Calculated properties

Sr2CoMoO6 (strontium cobalt molybdenum oxide) [Fm-3m]; r2SCAN+U; 3d-projected electron count per Co site in the occupied bands 7.1; occupied Co 3d band center relative to the valence band maximum -2.63 eV; 4d-projected electron count per Mo site in the occupied bands 3.3; occupied Mo 4d band center relative to the valence band maximum -5.20 eV; 2p-projected electron count per O site in the occupied bands 5.1; occupied O 2p band center relative to the valence band maximum -3.12 eV
intermetallic Y10PtAl3 [P63/mmc]; r2SCAN meta-GGA; 4d-projected electron count per Y site in the occupied bands 2.0; centroid of the occupied Y 4d PDOS (EF = 0) -1.33 eV; 5d-projected electron count per Pt site in the occupied bands 8.9; centroid of the occupied Pt 5d PDOS (EF = 0) -3.98 eV; 3p-projected electron count per Al site in the occupied bands 2.5; centroid of the occupied Al 3p PDOS (EF = 0) -1.73 eV
CoNiRhPt [I-4m2]; r2SCAN meta-GGA; 5d-projected electron count per Pt site in the occupied bands 9.0; centroid of the occupied Pt 5d PDOS (EF = 0) -3.87 eV
CrV3Se8 (chromium vanadium selenide) [R-3m]; r2SCAN+rVV10; 3d-projected electron count per Cr site in the occupied bands 4.9; centroid of the occupied Cr 3d PDOS (EF = 0) -2.09 eV; 3d-projected electron count per V site in the occupied bands 3.8; centroid of the occupied V 3d PDOS (EF = 0) -2.27 eV; 4p-projected electron count per Se site in the occupied bands 4.4; centroid of the occupied Se 4p PDOS (EF = 0) -2.97 eV
Cs3Rb(SeO3)2 [P-3m1]; r2SCAN+rVV10; 2p-projected electron count per O site in the occupied bands 5.0; occupied O 2p band center relative to the valence band maximum -1.93 eV
Sc4BiSb3 [I4/mmm]; r2SCAN+rVV10; 3d-projected electron count per Sc site in the occupied bands 1.8; centroid of the occupied Sc 3d PDOS (EF = 0) -2.19 eV; 6s-projected electron count per Bi site in the occupied bands 1.7; centroid of the occupied Bi 6s PDOS (EF = 0) -11.10 eV; 6p-projected electron count per Bi site in the occupied bands 4.0; centroid of the occupied Bi 6p PDOS (EF = 0) -2.47 eV
intermetallic YRu2Ga2 [I4/mmm]; r2SCAN meta-GGA; 4p-projected electron count per Ga site in the occupied bands 2.1; centroid of the occupied Ga 4p PDOS (EF = 0) -3.09 eV
LaBa2GeS5 [Cmc21]; r2SCAN+rVV10; 5p-projected electron count per Ba site in the occupied bands 6.0; centroid of the occupied Ba 5p PDOS (EF = 0) -13.38 eV; 5d-projected electron count per La site in the occupied bands 1.8; 4f-projected electron count per La site in the occupied bands 0.2; centroid of the occupied La 4f PDOS (EF = 0) -2.47 eV; 4s-projected electron count per Ge site in the occupied bands 1.5
InBiSrBaO6 [P42/nnm]; r2SCAN meta-GGA; 5s-projected electron count per In site in the occupied bands 0.5; occupied In 5s band center relative to the valence band maximum -5.22 eV; 5p-projected electron count per In site in the occupied bands 0.7; occupied In 5p band center relative to the valence band maximum -2.95 eV; 2p-projected electron count per O site in the occupied bands 5.1; occupied O 2p band center relative to the valence band maximum -1.49 eV
PrIr3B2 (praseodymium iridium boride) [P6/mmm]; r2SCAN meta-GGA; 5d-projected electron count per Pr site in the occupied bands 2.2; centroid of the occupied Pr 5d PDOS (EF = 0) -3.35 eV; 5d-projected electron count per Ir site in the occupied bands 7.8; centroid of the occupied Ir 5d PDOS (EF = 0) -3.67 eV; 2p-projected electron count per B site in the occupied bands 2.5; centroid of the occupied B 2p PDOS (EF = 0) -4.97 eV
C7H11ClN2O2S [P-1]; r2SCAN+rVV10; 2p-projected electron count per C site in the occupied bands 2.6; occupied C 2p band center relative to the valence band maximum -5.49 eV; 1s-projected electron count per H site in the occupied bands 0.6; occupied H 1s band center relative to the valence band maximum -5.39 eV; 2p-projected electron count per O site in the occupied bands 4.0; occupied O 2p band center relative to the valence band maximum -4.90 eV
La12Ni6P (lanthanum nickel phosphide) [Im-3]; r2SCAN meta-GGA; 3p-projected electron count per P site in the occupied bands 3.9; centroid of the occupied P 3p PDOS (EF = 0) -2.65 eV
intermetallic RhCu6Au2 [P6/mmm]; r2SCAN meta-GGA; 4d-projected electron count per Rh site in the occupied bands 8.5; centroid of the occupied Rh 4d PDOS (EF = 0) -2.26 eV; 3d-projected electron count per Cu site in the occupied bands 9.8; centroid of the occupied Cu 3d PDOS (EF = 0) -2.63 eV; 5d-projected electron count per Au site in the occupied bands 9.7; centroid of the occupied Au 5d PDOS (EF = 0) -4.94 eV
intermetallic WPt9Ga2 [P4/mmm]; r2SCAN meta-GGA; 4p-projected electron count per Ga site in the occupied bands 2.1; centroid of the occupied Ga 4p PDOS (EF = 0) -5.09 eV
LiY2AgTe4 (lithium yttrium silver telluride) [P2/m]; r2SCAN+rVV10; 4d-projected electron count per Ag site in the occupied bands 9.9; occupied Ag 4d band center relative to the valence band maximum -3.61 eV; 4d-projected electron count per Y site in the occupied bands 1.8; 5s-projected electron count per Te site in the occupied bands 1.7; occupied Te 5s band center relative to the valence band maximum -10.68 eV; 5p-projected electron count per Te site in the occupied bands 4.8
intermetallic Y5CuBi3 [P-62m]; r2SCAN+rVV10; 4d-projected electron count per Y site in the occupied bands 2.2; centroid of the occupied Y 4d PDOS (EF = 0) -2.04 eV; 3d-projected electron count per Cu site in the occupied bands 9.7; centroid of the occupied Cu 3d PDOS (EF = 0) -3.37 eV; 6s-projected electron count per Bi site in the occupied bands 1.6; centroid of the occupied Bi 6s PDOS (EF = 0) -11.48 eV